Task: estimate the MACE-MPA-0 (machine-learned potential) result for HfSeH2 (space group R3m).
Answer: bulk modulus 83 GPa

Q: What does MACE-MPA-0 (machine-learned potential) give for BaNi3O4 (space group Cmmm) (remark: doubtful: it relaxed to a cell whose proportions differ from the given one's by over 8%)?
A: The bulk modulus is 68 GPa.

Q: What does PBEsol give for HfZr2N (space group Immm)?
A: The bulk modulus is 146 GPa.

Q: What does PET-OMat-S (machine-learned potential) give for Sc4RuCo (space group I422)?
A: The bulk modulus is 86 GPa.

Q: What does PBEsol give for V6WSn (space group Pm-3)?
A: The bulk modulus is 198 GPa.

Task: estimate the PET-OMat-S (machine-learned potential) result for Y4Rh3Pd (space group P4/mmm).
Answer: bulk modulus 100 GPa

Q: What does PBEsol give for CSi5 (space group P2/m)?
A: The bulk modulus is 105 GPa.

Task: estimate the PET-MAD-S 1.6 (machine-learned potential) result for ordered K1.5Na0.5N2Br (space group Cm).
Answer: bulk modulus 17 GPa

Task: estimate the PBEsol result for YGaAl2N4 (space group Pmm2).
Answer: bulk modulus 164 GPa

Q: What does PBEsol give for Pb7SnS8 (space group Fm-3m)?
A: The bulk modulus is 60 GPa.

Task: estimate the PBEsol result for Zn2HgGe3As6 (space group C2).
Answer: bulk modulus 65 GPa

Task: estimate the PBEsol result for ZnAlSbTe (space group R3m).
Answer: bulk modulus 52 GPa